Computed values

r2SCAN+rVV10 predicts that the (2 0 -1) facet of Ca2LiIBr2ClF (space group P21/m) (remark: perhaps lowered by a distortion) has a surface energy γ of 0.23 J/m^2.

r2SCAN+rVV10 predicts that the (1 1 1) facet of Zn3GeTe5 (space group P1) has a surface energy γ of 0.42 J/m^2.